Si-terminated bare CoSi2(111) surface (outermost trilayer Si-Co-Si), surface Si atom (bonded to 2 Co and Si, and to O of the adsorbate; 0.2 Å above the adsorbate-free surface's top heavy atom; one of 2 alike) beside reacted O2 (split into 2 × O (on Si)), coverage 0.91 × 10¹⁴ cm⁻² by r²SCAN+rVV10 (remark: other products may be lower) → shortest Si–Co bond length 2.21 Å, max. Si-Co bond distance 2.26 Å, Si-Si bond distance 2.45 Å, distance from surface Si to the bonded O atom of the adsorbate 1.67 Å